Crystal & Symmetry & System & Functional & Remark & Result \\
\hline
Ba$_{2}$LaRh & P4/nmm, No. 129 & - & r²SCAN & - & unit cell dimension a 4.164 angstrom; c-axis lattice parameter 20.01 angstrom \\
LaCoAl6 & P4/mmm & Ge substituting for Al (5-fold site), 1 in 24 & r²SCAN & - & unit cell dimension a 4.201 angstrom; c-axis lattice parameter 8.348 angstrom; average bond length at the dopant site (5 nearest neighbors) 2.627 angstrom; ΔV$_{atom}$/V$_{atom}$ -0.525 % \\
CdSn7O8 & P4mm & Sb substituting for Sn (site 1 of 7), 1 in 14 & r2SCAN+D3(BJ) & - & unit cell dimension a 3.804 angstrom; c-axis lattice parameter 18.68 angstrom; average bond length at the dopant site (4 nearest neighbors) 2.129 angstrom; ΔV$_{atom}$/V$_{atom}$ -0.923 % \\
Y$_{6}$P$_{5}$As & C2/m, No. 12 & - & r²SCAN & - & unit cell dimension a 6.990 angstrom; b 12.11 angstrom; c-axis lattice parameter 6.990 angstrom \\
W$_{2}$MoAl$_{8}$ & C2/m, No. 12 & - & r²SCAN & - & unit cell dimension a 9.129 angstrom; b 3.653 angstrom; c-axis lattice parameter 10.02 angstrom \\
BaCoP2O7 & P-1 & Sn substituting for P (site 2 of 2), 1 in 8 & HSE & - & unit cell dimension a 5.327 angstrom; b 7.357 angstrom; c-axis lattice parameter 7.919 angstrom; average bond length at the dopant site (4 nearest neighbors) 1.951 angstrom; ΔV$_{atom}$/V$_{atom}$ 1.296 % \\
Ba$_{3}$In$_{2}$O$_{5}$Se & P4/mmm, No. 123 & - & r²SCAN & - & unit cell dimension a 4.224 angstrom; c-axis lattice parameter 11.70 angstrom \\
Ga$_{8}$PGeAs$_{5}$Sb & P1, No. 1 & pair in the close arrangement & r²SCAN & - & unit cell dimension a 8.018 angstrom; b 8.063 angstrom; c-axis lattice parameter 13.44 angstrom; d$_{min}$(Ge–Ge) 3.877 angstrom \\
TaW$_{3}$S$_{3}$Se$_{5}$ & P1, No. 1 & Re atom occupying a W lattice site (ReW) (next to 1 S and 5 Se), 1 out of 6 & r2SCAN+D3(BJ) & - & unit cell dimension a 3.279 angstrom; b 5.681 angstrom; c-axis lattice parameter 12.93 angstrom; average bond length at the dopant site (6 nearest neighbors) 2.496 angstrom; ΔV$_{atom}$/V$_{atom}$ -2.159 % \\
post-perovskite MgGeO3 & Cmcm & Si substituting for Mg, 1 in 6 & r²SCAN & - & unit cell dimension a 2.831 angstrom; b 9.534 angstrom; c-axis lattice parameter 7.093 angstrom; average bond length at the dopant site (8 nearest neighbors) 2.343 angstrom; ΔV$_{atom}$/V$_{atom}$ 5.233 % \\
In$_{5}$Se$_{6}$ & C2/m, No. 12 & Ga atom occupying an In lattice site (GaIn) (site 2 of 3), 1 out of 15 & r²SCAN & - & unit cell dimension a 6.956 angstrom; b 12.04 angstrom; c-axis lattice parameter 7.087 angstrom; average bond length at the dopant site (6 nearest neighbors) 2.746 angstrom; ΔV$_{atom}$/V$_{atom}$ -1.399 % \\
O1-NiO$_{2}$ & - & Si atom occupying a Ni lattice site (SiNi), 1 out of 9 & r2SCAN+D3(BJ) & - & unit cell dimension a 2.759 angstrom; average bond length at the dopant site (6 nearest neighbors) 1.789 angstrom; ΔV$_{atom}$/V$_{atom}$ -0.278 % \\
Nb$_{5}$BGe$_{3}$ & P6$_{3}$/mcm, No. 193 & Sb atom occupying a Ge lattice site (SbGe), 16.7% Sb substitution & r²SCAN & - & unit cell dimension a 7.810 angstrom; c-axis lattice parameter 5.373 angstrom; average bond length at the dopant site (13 nearest neighbors) 2.969 angstrom; ΔV$_{atom}$/V$_{atom}$ 2.456 % \\
ordered Sn$_{0.25}$Si$_{0.25}$Ge$_{0.5}$ & Pmc2$_{1}$, No. 26 & - & r²SCAN & - & unit cell dimension a 4.095 angstrom; b 7.117 angstrom; c-axis lattice parameter 6.778 angstrom; calculated density 4.910 g/cc; nearest-neighbor distance averaged over all atoms 2.460 angstrom; d$_{min}$ (non-H atoms only) 2.395 angstrom \\
FeCuO$_{3}$ & R$\bar{3}$, No. 148 & - & r²SCAN & not the ground state & unit cell dimension a 4.845 angstrom; c-axis lattice parameter 13.71 angstrom \\
BaCa$_{2}$Mg$_{2}$Sn$_{2}$ & R$\bar{3}$m, No. 166 & - & GGA-PBEsol & - & unit cell dimension a 5.054 angstrom; c-axis lattice parameter 28.54 angstrom; calculated density 3.973 g/cc; nearest-neighbor distance averaged over all atoms 3.117 angstrom; shortest interatomic distance d$_{min}$ 2.969 angstrom \\